First-principles data

1. NbZr2Mo3N6 (space group P3m1): r²SCAN (remark: doubtful) net spin moment 0.07 Bohr magnetons per atom
2. Ag6InSn (space group P4/mmm), +2% uniaxial strain along [001], other dimensions held: DFT-LDA average DOS within approximately ±0.2 eV of the Fermi level 0.308 states/eV per atom
3. trigonal InGaAlP3 (space group P3m1, no. 156): BLYP calculated VBM–CBM gap 0.67 eV
4. AlN (space group P-6m2): GGA-PBE energy relative to wurtzite 814.8 meV/atom
5. B1 SrSe: PBE0@PBE calculated VBM–CBM gap 3.87 eV; vs experiment: band gap 3.81 eV (NaCl type, single crystal, 2 K, indirect, X conduction band to Gamma valence band)
6. monoclinic HfZrO4 (space group Pc, no. 7): GGA-PBEsol E_form -3.63 eV atom⁻¹
7. trigonal Hf3Zr2S10 (space group P-3m1, no. 164): HSE06@PBE calculated VBM–CBM gap 1.67 eV
8. tetragonal Mg4Bi2Se (space group P4/mmm, no. 123): PBEsol+SOC average DOS within approximately ±0.2 eV of the Fermi level 0.380 states/eV per atom
9. TaTi3N4 (space group P-3m1): RPBE average DOS within approximately ±0.2 eV of the Fermi level 0.606 states/eV per atom
10. tetragonal TaVSe5 (space group I4mm, no. 107), at 1 GPa: GGA-PBE unit cell dimension a 6.646 Å, c-axis length 11.61 Å, D_calc 4.058 g/cm^3, nearest-neighbor distance averaged over all atoms 2.348 Å, shortest Se–neighbor distance in the first coordination shell 2.298 Å, longest Se bond length in the first coordination shell 2.468 Å
11. epsilon-TaN (space group P-62m, no. 189), uniaxial [0001] strain of +0.8%: GGA-PBEsol mean transverse normal strain -0.176 %
12. trigonal CdZn2Te3 (space group P3m1, no. 156), under uniaxial strain of +2% in the [1-100] direction, other dimensions fixed: DFT-LDA harmonic mean of the directional hole effective masses 0.175 m_0, elastic strain energy 2.910 meV/atom, uniaxial stress σ (positive in tension) 1.567 GPa
13. monoclinic MnAs2P2 (space group C2/c, no. 15): GGA-PBE net spin moment 0.20 Bohr magnetons per atom
14. cubic CsPbBr3 (space group Pm-3m, no. 221): HSE06@PBE calculated VBM–CBM gap 1.99 eV
15. orthorhombic TiVSi2 (space group Immm, no. 71), under uniaxial strain of +3% in the [001] direction, other dimensions fixed: PW91 average DOS within approximately ±0.2 eV of the Fermi level 0.663 states/eV per atom, mean magnitude of the group velocity on the Fermi surface 3.951 10⁵ m/s
16. tetragonal LaBiCuS4 (space group I4mm, no. 107), at 15 GPa: GGA-PBEsol calculated VBM–CBM gap 0.00 eV